{"formula": "clean germanium (001) 2×1 surface under an equibiaxial in-plane strain of −3.0%", "case": "neutral Te atom on Ge's site, 1.20 nm² cell", "xc": "HSE06-D3(BJ)//r²SCAN+rVV10", "remark": "r2SCAN+rVV10 missed its lab check; may include the trapping of the dopant's carrier", "segregation energy from the ninth to the second atomic layer, negative if favourable [eV]": -2.25, "E_seg(9→3), site below a dimer row, negative = favourable [eV]": -1.63, "segregation energy from layer 9 to layer 4 (between dimer rows), negative if favorable [eV]": -0.96, "segregation energy from layer 9 to layer 6, negative if favorable [eV]": -0.41}
{"formula": "clean Si(001)-2×1, calculated in a cell of four dimers", "case": "neutral C atom on Si's site, 1.18 nm² cell", "xc": "rev-vdW-DF2//r²SCAN+rVV10", "remark": "r2SCAN+rVV10 missed its lab check", "segregation energy from the ninth atomic layer to the second atomic layer, negative if favorable [eV]": -0.19}